Simulation summary

LDA gives wurtzite GaN with Sc on 16.7% of the cation sites ((0001) film at +3% biaxial strain, one quasi-random Ga40Sc8N48 cell) (remark: not checked against measurements) a κ⊥ (static, perpendicular to c, fixed strain) of 11.22 and a static dielectric constant parallel to c at constant strain, ε∥^S of 13.34.
LDA gives indium-doped wurtzite AlN (8.33% of cation sites) with dopants filling consecutive basal planes in turn (no external stress, supercell composition Al44In4N48) a κ⊥ (static, perpendicular to c, fixed strain) of 8.40 and a static dielectric constant parallel to c at constant strain, ε∥^S of 9.77.
LDA predicts that w-AlN:(Si,C) with Si substituting 4.17% of cations and C substituting 4.17% of anions (no applied stress, one SQS realization with cell contents Al46Si2C2N46) has a κ⊥ (static, perpendicular to c, fixed strain) of 8.24 and a static dielectric constant parallel to c at constant strain, ε∥^S of 9.79.
LDA predicts that Y-doped wurtzite AlN (8.33% of cations replaced), dopants in full columns along [0001] (no external stress, supercell composition Al44Y4N48) has a κ⊥ (static, perpendicular to c, fixed strain) of 8.87 and a static dielectric constant parallel to c at constant strain, ε∥^S of 10.32.
r2SCAN+rVV10 gives wurtzite-structure Al0.75Sc0.25N with 4.17% of its cation sites occupied by Gd (no applied stress, one SQS realization with cell contents Al34Sc12Gd2N48) a κ⊥ (static, perpendicular to c, fixed strain) of 9.46 and a static dielectric constant parallel to c at constant strain, ε∥^S of 12.48.
r2SCAN predicts that wurtzite-structure Al0.83Sc0.17N with 12.5% of its cation sites occupied by Gd (no applied stress, one SQS realization with cell contents Al34Sc8Gd6N48) has a κ⊥ (static, perpendicular to c, fixed strain) of 9.81 and a static dielectric constant parallel to c at constant strain, ε∥^S of 12.92.
r2SCAN predicts that wz-AlN:Zn,Ti with 8.33% Zn and 8.33% Ti as percentages of all cation sites ((0001)-oriented film at +1% biaxial strain, single Al40Zn4Ti4N48 special quasirandom structure) (remark: not checked against measurements) has a κ⊥ (static, perpendicular to c, fixed strain) of 8.98 and a static dielectric constant parallel to c at constant strain, ε∥^S of 11.89.
PBEsol predicts that w-GaN:(Be,O) with Be substituting 8.33% of cations and O substituting 8.33% of anions (no applied stress, one SQS realization with cell contents Ga44Be4N44O4) (remark: not checked against measurements) has a κ⊥ (static, perpendicular to c, fixed strain) of 10.64 and a static dielectric constant parallel to c at constant strain, ε∥^S of 11.66.
PBEsol gives wurtzite-structure Al0.67Sc0.33N with 8.33% of its cation sites occupied by Ga ((0001)-oriented film at +2% biaxial strain, single Al28Sc16Ga4N48 special quasirandom structure) (remark: not checked against measurements) a κ⊥ (static, perpendicular to c, fixed strain) of 10.47 and a static dielectric constant parallel to c at constant strain, ε∥^S of 16.56.
HSE06 gives wurtzite AlN with Cr on 4.17% of the cation sites (stress-free, one quasi-random Al46Cr2N48 cell) a κ⊥ (static, perpendicular to c, fixed strain) of 8.02 and a static dielectric constant parallel to c at constant strain, ε∥^S of 9.49.
r2SCAN predicts that wurtzite AlN with Sr on 25% of the cation sites and Ti on 25% of the cation sites (stress-free, one quasi-random Al24Sr12Ti12N48 cell) has a κ⊥ (static, perpendicular to c, fixed strain) of 12.20 and a static dielectric constant parallel to c at constant strain, ε∥^S of 14.64.
PBEsol gives wurtzite ZnO with substitutional Li on 8.33% of cations, charge-compensated by O vacancies on 4.17% of the O sublattice (no applied stress, one SQS realization with cell contents Zn44Li4O46) (remark: not checked against measurements) a κ⊥ (static, perpendicular to c, fixed strain) of 9.34 and a static dielectric constant parallel to c at constant strain, ε∥^S of 10.32.
PBEsol gives wz-GaN:Be,Sn with 12.5% Be and 12.5% Sn as percentages of all cation sites (no applied stress, one SQS realization with cell contents Ga36Be6Sn6N48) (remark: not checked against measurements) a κ⊥ (static, perpendicular to c, fixed strain) of 11.15 and a static dielectric constant parallel to c at constant strain, ε∥^S of 12.53.
PBEsol gives wurtzite-structure AlN with 16.7% of its cation sites occupied by Gd ((0001)-oriented film at +3% biaxial strain, single Al40Gd8N48 special quasirandom structure) (remark: not checked against measurements) a κ⊥ (static, perpendicular to c, fixed strain) of 10.50 and a static dielectric constant parallel to c at constant strain, ε∥^S of 13.24.
r2SCAN gives wz-AlN:Ca,Ti with 8.33% Ca and 8.33% Ti as percentages of all cation sites ((0001)-oriented film at +3% biaxial strain, single Al40Ca4Ti4N48 special quasirandom structure) (remark: not checked against measurements) a κ⊥ (static, perpendicular to c, fixed strain) of 9.70 and a static dielectric constant parallel to c at constant strain, ε∥^S of 12.28.
r2SCAN gives wurtzite-structure Al0.75Sc0.25N with 2.08% of its cation sites occupied by Gd (no applied stress, one SQS realization with cell contents Al35Sc12GdN48) a κ⊥ (static, perpendicular to c, fixed strain) of 9.29 and a static dielectric constant parallel to c at constant strain, ε∥^S of 12.23.
LDA predicts that wurtzite-structure ZnO with 33.3% of its cation sites occupied by Sr (no applied stress, one SQS realization with cell contents Zn32Sr16O48) (remark: not checked against measurements; linear only in small fields) has a κ⊥ (static, perpendicular to c, fixed strain) of 10.56 and a static dielectric constant parallel to c at constant strain, ε∥^S of 12.81.
r2SCAN predicts that Zr-doped wurtzite Zn0.67Mg0.33O with Zr on 2.08% of cation sites and charge-compensating vacancies on 2.08% of cation sites (no applied stress, one SQS realization with cell contents Zn30Mg16ZrO48) (remark: not checked against measurements) has a κ⊥ (static, perpendicular to c, fixed strain) of 7.46 and a static dielectric constant parallel to c at constant strain, ε∥^S of 9.67.
LDA gives wz-AlN:Sr,Hf with 8.33% Sr and 8.33% Hf as percentages of all cation sites (no applied stress, one SQS realization with cell contents Al40Sr4Hf4N48) a κ⊥ (static, perpendicular to c, fixed strain) of 9.50 and a static dielectric constant parallel to c at constant strain, ε∥^S of 11.95.
PBEsol gives wurtzite Al0.75Sc0.25N with Hf on 6.25% of the cation sites and compensating vacancies on 2.08% of the cation sites ((0001) film at +2% biaxial strain, one quasi-random Al32Sc12Hf3N48 cell) (remark: not checked against measurements) a κ⊥ (static, perpendicular to c, fixed strain) of 10.31 and a static dielectric constant parallel to c at constant strain, ε∥^S of 19.53.
r2SCAN predicts that wurtzite-structure Al0.75Sc0.25N with 8.33% of its cation sites occupied by Lu (no applied stress, one SQS realization with cell contents Al32Sc12Lu4N48) has a κ⊥ (static, perpendicular to c, fixed strain) of 9.47 and a static dielectric constant parallel to c at constant strain, ε∥^S of 12.95.
PBEsol predicts that wurtzite Al0.75Sc0.25N with Ga on 16.7% of the cation sites ((0001) film at -3% biaxial strain, one quasi-random Al28Sc12Ga8N48 cell) (remark: not checked against measurements) has a κ⊥ (static, perpendicular to c, fixed strain) of 9.60 and a static dielectric constant parallel to c at constant strain, ε∥^S of 11.32.
r2SCAN gives wz-AlN:B,La with 4.17% B and 4.17% La as percentages of all cation sites (no applied stress, one SQS realization with cell contents Al44B2La2N48) a κ⊥ (static, perpendicular to c, fixed strain) of 9.10 and a static dielectric constant parallel to c at constant strain, ε∥^S of 10.63.
LDA gives wurtzite-structure GaN with 33.3% of its cation sites occupied by Lu (no applied stress, one SQS realization with cell contents Ga32Lu16N48) (remark: not checked against measurements) a κ⊥ (static, perpendicular to c, fixed strain) of 10.71 and a static dielectric constant parallel to c at constant strain, ε∥^S of 13.19.
HSE06 predicts that wurtzite-structure AlN with 8.33% of its cation sites occupied by Sb (no applied stress, one SQS realization with cell contents Al44Sb4N48) has a κ⊥ (static, perpendicular to c, fixed strain) of 10.36 and a static dielectric constant parallel to c at constant strain, ε∥^S of 11.85.
PBEsol gives wz-GaN:Zn,Hf with 16.7% Zn and 16.7% Hf as percentages of all cation sites ((0001)-oriented film at 0% biaxial strain, single Ga32Zn8Hf8N48 special quasirandom structure) (remark: not checked against measurements) a κ⊥ (static, perpendicular to c, fixed strain) of 11.40 and a static dielectric constant parallel to c at constant strain, ε∥^S of 14.25.
r2SCAN+rVV10 gives wurtzite ZnO with Ca on 8.33% of the cation sites ((0001) film at 0% biaxial strain, one quasi-random Zn44Ca4O48 cell) (remark: not checked against measurements) a κ⊥ (static, perpendicular to c, fixed strain) of 8.54 and a static dielectric constant parallel to c at constant strain, ε∥^S of 9.66.
r2SCAN+rVV10 gives wurtzite AlN with substitutional Mg on 18.8% of cations, charge-compensated by N vacancies on 6.25% of the N sublattice (no applied stress, one SQS realization with cell contents Al39Mg9N45) a κ⊥ (static, perpendicular to c, fixed strain) of 8.02 and a static dielectric constant parallel to c at constant strain, ε∥^S of 10.01.
HSE06 predicts that wurtzite-structure Al0.75Sc0.25N with 16.7% of its cation sites occupied by Gd (no applied stress, one SQS realization with cell contents Al28Sc12Gd8N48) has a κ⊥ (static, perpendicular to c, fixed strain) of 10.30 and a static dielectric constant parallel to c at constant strain, ε∥^S of 14.14.
LDA gives w-Al0.75Sc0.25N with 6.25% O on the anion sublattice and 2.08% compensating vacancies on the cation sublattice ((0001)-oriented film at 0% biaxial strain, single Al35Sc12N45O3 special quasirandom structure) (remark: not checked against measurements) a κ⊥ (static, perpendicular to c, fixed strain) of 9.19 and a static dielectric constant parallel to c at constant strain, ε∥^S of 12.08.
r2SCAN+rVV10 gives wurtzite-structure Al0.75Sc0.25N with 16.7% of its cation sites occupied by Y ((0001)-oriented film at 0% biaxial strain, single Al28Sc12Y8N48 special quasirandom structure) (remark: not checked against measurements) a κ⊥ (static, perpendicular to c, fixed strain) of 10.32 and a static dielectric constant parallel to c at constant strain, ε∥^S of 14.36.
r2SCAN+rVV10 gives wurtzite AlN with substitutional Zn on 6.25% of cations, charge-compensated by N vacancies on 2.08% of the N sublattice (no applied stress, one SQS realization with cell contents Al45Zn3N47) a κ⊥ (static, perpendicular to c, fixed strain) of 7.94 and a static dielectric constant parallel to c at constant strain, ε∥^S of 9.55.